CrMo3Ru2 intermetallic (R-3m), +2.4% biaxial strain in the (11-20) plane by HSE06 -> density of states N(E) averaged over approximately EF ± 0.2 eV 0.543 states/eV per atom, total energy per atom referenced to zero strain 23.37 meV atom⁻¹, mean in-plane normal stress in the tension-positive convention 10.48 GPa